formula, symmetry, system, lab value, theory, remark, result
Bi3NbO7, No. 20, -, -, "HSE06 with spin-orbit coupling where it matters, at 300 K", -, HSE06 electron DOS mass 0.73 m_e
Rb2Sn2O3, R-3m, -, -, G0W0@r²SCAN, -, calculated Eg (G0W0) 2.51 eV
rhombohedral Ca3SiO5, R3m, -, -, r²SCAN+rVV10, -, compression modulus 111 GPa
Ti5SiSb2, I4/mcm, -, -, PBEsol, -, compression modulus 135 GPa
Ca2MgO3, No. 164, start: r²SCAN, -, G0W0@r²SCAN, -, minimum direct G0W0 band gap (r2SCAN starting point) 6.94 eV; r2SCAN-based G0W0 direct–fundamental gap difference 0.00 eV
Hf3GaN, Cmcm, (010) surface, -, r2SCAN, -, surface energy σ 2.2 J/m^2
Y5Ir3, No. 130, -, -, r2SCAN, -, compression modulus 89 GPa
Na2Ni(C3H2O3N3)4·6H2O, No. 2, -, -, r²SCAN+rVV10, -, compression modulus 34 GPa
ScFeGa5, P4/mmm, (112) surface, -, r2SCAN, -, E_vac − EF 4.4 eV
LiGe2N3, No. 36, -, -, r2SCAN, -, ρ 4.86 g/cm3; E_hull (compound itself excluded from the hull) -120 meV per atom; cohesive energy 4.40 eV/atom
Ca8Ta11AsO38, No. 3, (11-1) slab, -, r2SCAN, -, surface energy σ 1.0 J/m^2
NaSb, P21/c, (100) surface, -, the study of adsorption in HSE06+D4 (starting from r²SCAN+rVV10's structures), -, HSE06-D4 adsorption energy of CO -0.27 eV
Fe3Sn7, No. 229, spin polarisation off, -, r2SCAN, -, ρ 8.60 g/cm3; cohesive energy 3.36 eV/atom; DOS(EF) 0.893 per eV per atom
barium cadmium niobate, No. 164, -, -, DD-RSH-CAM with spin-orbit coupling, -, calculated Eg^dir − Eg (DD-RSH-CAM) 0.15 eV
orthorhombic BeSiN2, Pna21, interstitial Mg, -, r2SCAN, -, change in total cell magnetisation on addition of one magnesium atom 0.00 μB
La2ZnO4, Pnma, -, -, r2SCAN, -, ion-clamped dielectric constant (r²SCAN) 3.88
Na3LiHf2S6, No. 12, vanadium substituting for hafnium, -, "the study of a defect (r²SCAN, against HSE06's band edges)", -, defect formation energy at mid-gap under the most favorable growth conditions 0.45 eV
Ag2GeS3, No. 36, (100) slab, -, r2SCAN, "on (100), next to Ge and S", r2SCAN activation energy for H2 dissociation from the gas phase 1.707 eV; final-state energy for H2 dissociation onto adjacent sites (r2SCAN) 1.38 eV; r2SCAN TS energy for H2 dissociation relative to the gas-phase molecule and clean surface 1.71 eV
inverse trirutile Mn2TeO6, No. 136, -, "density = 5.69 g/cm³ (trirutile, powder, 293 K, pycnometry)", r²SCAN+rVV10, -, ρ 5.75 g/cm3; E_hull (compound itself excluded from the hull) 41 meV per atom; cohesive energy 4.67 eV/atom
Sr2CdZnS4, I-42m, -, -, r2SCAN, -, enthalpy of formation -1.4 eV/atom
yttrium oxycyanamide, No. 164, -, -, HSE06, -, net magnetization 0.0 μ_B/atom
spiroffite-type Co2Te3O8, -, (111) slab, -, r2SCAN, -, ionization potential (IP) 4.9 eV
ZnAl2GeN4, Pc, -, -, HSE06, -, calculated bandgap energy 4.3 eV
La4B2N5, C2/m, (111) surface, -, r2SCAN, -, surface energy σ 1.1 J/m^2